- bare Ru(0001) versus amorphous Si3N4 with surface densities of 4.3 nm⁻² NH2 and 4.3 nm⁻² NH, initial uptake of bis(2,4-dimethylpentadienyl)ruthenium with no inhibitor, precursor supplied at 10 Pa: transition-state theory on r2SCAN+rVV10 (no better than guessing on published processes) (remark: this method missed its lab check on sticking probabilities; first steps on ideal surfaces, not a film's selectivity; one patch of a glass that a learned potential made; the slab has a lower form; this approach missed its lab check on selectivity; uptake on Ru(0001) may be too high) decadic logarithm of the uptake rate ratio r(Ru(0001))/r(Si3N4) at 150 °C 13.4, decadic logarithm of the uptake rate ratio r(Ru(0001))/r(Si3N4) at 250 °C 10.5, decadic logarithm of the uptake rate ratio r(Ru(0001))/r(Si3N4) at 350 °C 8.7